{"formula": "Rh(CH2CHCH2)(CO)2 + 1,3-CHD thermal ALD of Rh on an Rh(111) substrate", "case": "doses: 10 Pa for 2 s then 100 Pa for 10 s, with 5 s purges, chd: 1,3-cyclohexadiene", "xc": "a mean-field microkinetic model on optB88-vdW//rev-vdW-DF2 (worse than guessing on published processes)", "remark": "this model missed its lab check; the model has no sink for the precursor's carbon, so any that stays limits growth; no growth of Rh, with solid C favoured; that may be false, as this functional puts deposition too far uphill; a gap in growth may be false, as a full layer can jam in the model", "net areal density of Rh atoms added per cycle at 200 °C [atoms/nm²]": 0.00, "net areal density of Rh atoms added per cycle at 300 °C [atoms/nm²]": 0.00, "net areal density of Rh atoms added per cycle at 400 °C [atoms/nm²]": 0.00}